| Crystal | Symmetry | Case | Theory | Remark | Result |
|---|---|---|---|---|---|
| the gas-phase dissociative ionization e⁻ + HfCl3(O2CH) → HfCl3 + O2CH⁺ (rearranged) + 2 e⁻ | - | - | B2GP-PLYP-D3(BJ)//ωB97X-D3(BJ) | not checked against measurements | thermochemical threshold energy at 0 K 13.19 eV |
| In2O3 with an amorphous structure | - | O atom (of a hydroxyl; neighbours In at 2.18 Å (which has 5 O), In at 2.19 Å (5 O), In at 2.29 Å (7 O); H at 1.001 Å; 1.0 Å from the defect) at interstitial H (charge +1; as a hydroxyl; nearest metals In at 2.5 Å, In at 2.5 Å, In at 2.7 Å, In at 2.8 Å and In at 2.9 Å) | r2SCAN with a full core hole | such values missed their lab check; a learned potential made the glass | shift of the onset of the O K-edge absorption (relative to the same atom without the defect) 2.18 eV; shift of the centroid of the O K-edge absorption (relative to the same atom without the defect) 1.22 eV |
| grain-boundary Mn in fcc Ir, S11 (113)[1-10] symmetric tilt boundary | - | most stable solute configuration, Γ = 1/0.86 atoms/nm² | r2SCAN meta-GGA | - | shortest Mn-Ir distance from the solute 2.53 Å; Bader charge of the Mn solute 1.00 e; Hirshfeld magnetic moment of the Mn solute 3.46 μB; Voronoi volume of the Mn solute 14.5 Å³ |
| the gas-phase reaction Fe(C6H6)(C4H6) → Fe(C4H6) + C6H6 | - | C4H6: butadiene | ωB97M-V//PBE0-D3(BJ) | not checked against measurements; unsure, as CCSD(T) disagrees | bond dissociation enthalpy at 298 K 167.5 kJ/mol; Gibbs energy of reaction at 298 K and 1 bar 107 kJ/mol; Gibbs energy of reaction at 500 K and 1 bar 65 kJ/mol; Gibbs energy of reaction at 700 K and 1 bar 23 kJ/mol |
| amorphous InGaZnO4 | - | 14 O atoms (those within 4 Å of the defect) at an O vacancy holding two H (charge 0; as two H on metals; the missing O was bonded to 2 In and 1 Ga; nearest metals In at 2.0 Å, Ga at 2.0 Å, In at 2.9 Å, Ga at 3.6 Å and Ga at 3.9 Å) | r2SCAN meta-GGA | not checked against measurements; a learned potential made the glass; includes a lasting rearrangement of the glass | mean initial-state O 1s binding-energy shift (relative to the same atoms without the defect) 0.08 eV |
| clean Ru(0001) vs. amorphous HfO2 with 6.7 OH/nm² | - | initial uptake of HfCl4 after the inhibitor 3-hexyne (100 Pa; a full layer wherever it stays), precursor partial pressure 10 Pa | transition-state theory on r2SCAN+rVV10 (no better than guessing on published processes) | this method missed its lab check on sticking probabilities; first steps on ideal surfaces, not a film's selectivity; one patch of a glass that a learned potential made; the limits are for a further step that takes 1 s or no time; this approach missed its lab check on selectivity; uptake on HfO2 may be too high; uptake on Ru(0001) is rough | lower limit of log10 of the uptake rate on Ru(0001) over that on HfO2 (150 °C) -20.5; lower limit of log10 of the uptake rate on Ru(0001) over that on HfO2 (250 °C) -19.8; lower limit of log10 of the uptake rate on Ru(0001) over that on HfO2 (350 °C) -19.4; upper limit of log10 of the uptake rate on Ru(0001) over that on HfO2 (150 °C) -11.4; upper limit of log10 of the uptake rate on Ru(0001) over that on HfO2 (250 °C) -10.1; upper limit of log10 of the uptake rate on Ru(0001) over that on HfO2 (350 °C) -9.2 |
| gaseous Ga(CH3)3 | - | - | rev-vdW-DF2//r2SCAN+rVV10 | only r2SCAN+rVV10 has a lab check's verdict | dimerisation energy (per dimer, negative if bound) -0.25 eV |
| CH3NCH2/Mo(110) | - | - | rev-vdW-DF2 | - | shortest bond from adsorbate C to surface Mo 2.29 Å; shortest bond from adsorbate H to surface Mo 2.04 Å; shortest bond from adsorbate N to surface Mo 2.11 Å; longest C-H bond length within the adsorbate 1.16 Å; longest C-N bond length within the adsorbate 1.47 Å |
| 0.25 ML O(hcp)/Ru(0001)-(2×2) | - | O atom (bonded to C, and to Ru of the surface) of intact adsorbed acetone, coverage = 0.99/nm2 | r2SCAN ΔSCF on r2SCAN+rVV10 geometries | - | core-level O 1s binding energy (from the Fermi level, calibrated to one measured line) 531.96 eV |
| gas-phase dissociative ionization e⁻ + n-C5H12 → nBu⁺ (rearranged) + CH3 + 2 e⁻ | - | parent molecule: pentane | CCSD(T)//ωB97X-D3(BJ) | - | thermochemical threshold energy at 0 K 10.89 eV |
| N dopant at the O site of amorphous In-Zn-O with cation ratio In:Zn = 1:5 | - | at an O site with original Zn–O bonds of 1.98 and 2.01 Å and In–O bonds of 2.16 and 2.23 Å | r2SCAN meta-GGA | a learned potential made the glass; not checked against measurements, and a related check on crystals missed; the RPA puts such levels lower in energy; one site in one model | transition level below conduction band (+1/-1) 0.56 eV |
| fcc Rh(111)/Cl/fcc Rh(111) junction with 3.6 Cl atoms per nm² | - | layers listed bottom to top, parallel close-packed rows, the two electrodes aligned | PBEsol + Landauer transport | the same calculation in r2SCAN missed its lab check on sharp joins of pure metals; an idealized interface | specific resistance 0.247 fΩ m²; mean electron reflection probability 34.9 %; Landauer conductance per area 1.411 ×10¹⁵ S/m² |
| gaseous SnMe2(NCO) | - | name: (isocyanato)dimethyltin | ωB97M-V//ωB97X-D3(BJ) | not checked against measurements | adiabatic ionization energy 6.96 eV |
| a-Si3N4 with 4.3 NH2/nm² and 4.3 NH/nm² | - | reaction [C5H7O2]* + HfI4 → I* + [C5H7O2]HfI3 at a full inhibitor layer of acetylacetone (enol) (bound by Hacac + NH2* → C5H7O2* + NH3; 3.4 per nm²), less one molecule per cell,, 10 Pa gas pressure, 1.16 nm² cell | transition-state theory on optB88-vdW//r2SCAN+rVV10 | not checked against measurements; its edge-sharing tetrahedra may be unusually reactive; one patch of a glass that a learned potential made; the slab has a lower form; with estimated vibrations | Arrhenius activation energy of the reaction from the adsorbed state (250 °C) 2.04 eV; log10 of the rate constant of the reaction from the adsorbed state in s⁻¹ (250 °C) -6.5; log10 of the reverse rate constant in s⁻¹ (250 °C) -4.1; Arrhenius activation energy of desorption of the gaseous product (250 °C) 1.04 eV; log10 of the rate constant of desorption of the gaseous product in s⁻¹ (250 °C) 9.6; log10 of the reaction probability per collision (250 °C) -9.1 |
| the aqueous cleavage of the Si-N bond of Si(NH2)3-NHSiH3 (a cluster model of silicon nitride) by water (helped by H3PO4) | - | 3 further explicit waters, etchant at 1 mol/L, associative path | r2SCAN-D4/SMD//B3LYP-D4 | this method missed its lab check; in ωB97M-V/SMD it lies below a neighboring minimum, so is no barrier from that side | Gibbs energy of the second transition state relative to the separated reactants (H transfer, 25 °C) -13.3 kJ/mol; Gibbs energy of the third transition state relative to the separated reactants (3 H transfers, 25 °C) -23.4 kJ/mol; Gibbs energy of the fourth transition state relative to the separated reactants (H transfer, 25 °C) -57.7 kJ/mol |
| a (101) superlattice of rutile TiO2 and HfO2 | - | 1 and 1 cation planes in turn, stress-free, space group Pc, the ideal rutile cell's axes | r2SCAN+rVV10 | this method missed its lab check; the cell is polar, so this may be a frozen ferroelectric's response; undoped rutile TiO2 comes out much too soft | soft-mode frequency along a 212 cm-1; soft-mode frequency along b 138 cm-1; soft-mode frequency along c 239 cm-1; soft-mode share of the ionic permittivity along a 0.74; soft-mode share of the ionic permittivity along b 0.14; soft-mode share of the ionic permittivity along c 0.68 |
| P42/mnm phase of SnO2 in which cerium substitutes for 3.12% of the tin atoms (8.6×10²⁰ dopants per cm³) | - | periodic array of neutral dopants, at the undoped r2SCAN lattice, site symmetry mmm | r2SCAN meta-GGA | not checked against measurements | mean nearest-neighbor distance of Ce 2.205 Å; shortest nearest-neighbor distance of Ce 2.177 Å; longest nearest-neighbor distance of Ce 2.219 Å; displacement of Ce from the lattice site 0.00 Å; mean nearest-neighbor distance of the replaced atom in the undoped host 2.064 Å |
| amorphous indium gallium zinc oxide with an atomic ratio of In:Ga:Zn = 1:3:2 | - | O atom (bonded to 2 Ga and 1 Zn; 3.97 Å from the defect) at interstitial H (charge +1; as a hydroxyl; nearest metals Ga at 2.3 Å, Zn at 2.4 Å, Zn at 2.7 Å, Zn at 2.7 Å and Ga at 3.2 Å) | HSE06 on r2SCAN geometries | such values missed their lab check; a learned potential made the glass | quadrupole coupling C_Q of ¹⁷O 4.71 MHz |
| amorphous Ga-Zn oxide (Ga:Zn = 2:1) | - | O atom (bonded to 2 Ga and 1 Zn; 3.79 Å from the defect) at interstitial H (charge +1; as a hydroxyl; nearest metals Zn at 2.3 Å, Ga at 2.4 Å, Zn at 2.6 Å, Zn at 2.8 Å and Ga at 3.1 Å) | r2SCAN meta-GGA | such values missed their lab check; a learned potential made the glass | quadrupole coupling C_Q of ¹⁷O 4.03 MHz; field-gradient asymmetry η 0.66 |
| WO3 | P2_1/c | As_{W} | r2SCAN with HSE06 band edges | a lower state may be missing; the carriers may be the host's own; a charge may not be stable; the host's gap is unsure; the carriers probably lie mostly on the host's atoms; this method missed its lab check | transition level above valence band (+3/+2) 0.47 eV; transition level below conduction band (+3/+2) 2.64 eV |
| decomposition of surface-bound CH2OH to surface-bound CH2 and OH on aluminum-terminated RuAl(100) | - | - | rev-vdW-DF2 | not checked against measurements | reaction energy (each species adsorbed separately) -0.83 eV |
| atomic chlorine adsorbate on unpassivated NiAl(110) | - | adsorbate loading of 1.08 per nm² | r2SCAN+rVV10 | - | shortest bond from adsorbate Cl to surface Ni 2.46 Å; shortest bond from adsorbate Cl to surface Al 2.31 Å |
| Cu | Fm-3m | Si randomly substituted for Cu, 5.8 for every 100 atomic sites of the perfect crystal | r2SCAN on PBEsol geometries | - | density of states at the Fermi level 0.28 states/(eV atom) |
| sinoite (Si2N2O) | - | (V_{Si}–H_{i}) defect complex, charge -2, spin 1/2, about C1 symmetry, nucleus: Si with 3 N at 1.63 to 1.77 Å and 1 O at 1.67 Å, 4.58 Å from the atom with the most spin | HSE06 hybrid DFT | - | net spin on the atom (in its Voronoi cell) 0.004 electrons; net s spin on the atom (in its PAW sphere) 0.001 electrons; net p spin on the atom (in its PAW sphere) 0.001 electrons; net d spin on the atom (in its PAW sphere) 0.001 electrons |